Simulation summary

Si(110):H (one H per top Si atom) plus 1.6 nm⁻² of extra H, recoil ejection of SiH2 from the surface, T = 0 K, supercell area 1.25 nm², outward normal recoil of the whole SiH2 species, with its Si atom 1.30 Å deeper than the topmost atom and 2 Si–Si bonds to the surface by r2SCAN+rVV10 on r2SCAN geometries (remark: the same calculation in r2SCAN missed its lab check on differences between elements' cohesive energies) => energy to remove a neutral SiH2 fragment to infinity without any relaxation 5.45 eV
α-cristobalite SiO2(101) with 4.9 F per nm², then modified (O replaced by 2 F: 0.6 per nm²), recoil ejection of Si from the surface, kick along the outward normal to the Si atom and not to its ligands, which has 2 Si-O and 2 Si-F bonds to the surface or its ligands and lies 1.00 Å below the highest atom, 1.63 nm² cell at 0 K by r2SCAN+rVV10 on r2SCAN geometries (remark: not checked against measurements) => unrelaxed removal energy of neutral Si (all atoms fixed) 23.10 eV
2D MoS2 (one layer) with added H at 1.4 nm⁻², recoil ejection of H from the surface, T = 0 K, cell area A = 1.40 nm², outward recoil ⊥ surface, outermost H bound to 1 surface S by r²SCAN (remark: not checked against measurements) => unrelaxed removal energy of neutral H (all atoms fixed) 1.14 eV
initially bare Mo(100), then modified (added Cl: 5.1 per nm²), recoil ejection of MoCl from the surface, kick along the outward normal to the group MoCl as a whole with ligands that it shared with its neighbours, which has 9 Mo-Mo and 1 Cl-Mo bonds to the surface and whose Mo lies 2.12 Å below the highest atom, 0.79 nm² cell at 0 K by r2SCAN+rVV10 on r2SCAN geometries (remark: the same calculation in r2SCAN missed its lab check on differences between elements' cohesive energies) => energy to remove a neutral MoCl fragment to infinity without any relaxation 8.05 eV
initially bare amorphous HfO2 surface modified by 2.5 added HF per nm², recoil ejection of OH from the surface, OH with 3 O-Hf bonds to the surface given a translational kick straight out along the normal, its O starting 1.76 Å under the highest atom, in a 1.19 nm² cell at 0 K by HSE06 on r2SCAN geometries (remark: not checked against measurements; a learned potential made the glass) => energy to remove a neutral OH fragment to infinity without any relaxation 6.15 eV
H-terminated Si0.5Ge0.5(100)-(2×1), one H per dimer atom, with Cl replacing H at 3.3 nm⁻², recoil ejection of Cl from the surface, T = 0 K, cell area A = 1.22 nm², outward recoil ⊥ surface, outermost Cl bound to 1 surface Si by r2SCAN+rVV10 on r2SCAN geometries (remark: not checked against measurements) => unrelaxed removal energy of neutral Cl (all atoms fixed) 4.25 eV
Br-modified Ru(0001) (1.3 Br nm⁻² added to the bare surface), recoil ejection of Br from the surface, Br recoil perpendicular to and away from the surface, outermost site, 3 Br–Ru surface bonds, cell area 0.76 nm², 0 K by r2SCAN+rVV10 on r2SCAN geometries (remark: the same calculation in r2SCAN missed its lab check on differences between elements' cohesive energies) => unrelaxed removal energy of neutral Br (all atoms fixed) 3.94 eV
initially bare W(110), then modified (added H: 7.1 per nm²), recoil ejection of W from the surface, kick along the outward normal to the W atom, which has 10 W-W and 3 W-H bonds to the surface and lies 1.07 Å below the highest atom, 0.85 nm² cell at 0 K by r2SCAN+rVV10 on r2SCAN geometries (remark: the same calculation in r2SCAN missed its lab check on differences between elements' cohesive energies; the free atom's calculated spin isn't the real one's) => unrelaxed removal energy of neutral W (all atoms fixed) 10.59 eV
initially bare Ge(100), with buckled dimers (p(2×2)), then modified (added HF: 3.1 per nm²), recoil ejection of F from the surface, kick along the outward normal to the F atom, which has 1 F-Ge bond to the surface and is outermost, 1.28 nm² cell at 0 K by r²SCAN (remark: this method missed its lab check on differences between elements' cohesive energies) => unrelaxed removal energy of neutral F (all atoms fixed) 4.82 eV
AlN(0001) with three F for every four top Al atoms, recoil ejection of AlF2 from the surface, whole AlF2 group kicked away from the surface along its normal, ligands shared with neighbours included, 3 Al-N and 2 F-Al surface bonds, Al 1.69 Å below the topmost atom, 1.00 nm² slab cell at 0 K by r²SCAN (remark: not checked against measurements) => energy to remove a neutral AlF2 fragment to infinity without any relaxation 13.87 eV
I-modified Cu(111) (6.1 I nm⁻² added to the bare surface), recoil ejection of I from the surface, I recoil perpendicular to and away from the surface, outermost site, 3 I–Cu surface bonds, cell area 0.66 nm², 0 K by PBEsol on r2SCAN geometries (remark: the same calculation in r2SCAN missed its lab check on differences between elements' cohesive energies) => unrelaxed removal energy of neutral I (all atoms fixed) 3.08 eV
fluorinated alpha-Al2O3 (0001) with 15.3 bridge-bonded F/nm², recoil ejection of F from the surface, PKA: outermost F, 2 F-Al bonds to the surface, polar angle 50° from the outward normal, random unblocked azimuth, 1.37 nm² cell, 0 K by RPBE on r2SCAN geometries (remark: not checked against measurements) => unrelaxed removal energy of neutral F (all atoms fixed) 7.18 eV